Calculated properties

When Al2In3PSb4 (R3m) (+3% biaxial strain parallel to (0001)) is calculated with DFT-r2SCAN, the lowest ω_opt(Γ) (< 0 if imaginary) is 29.45 cm-1.